Computed values

compound, space group, method, result
Hf4ZnGaN2, P-6m2, optB88-vdW, calculated bandgap 0.00 eV
Cu2GaVS4, I-4, GGA-PBEsol, volume per atom 18.2 Å^3/atom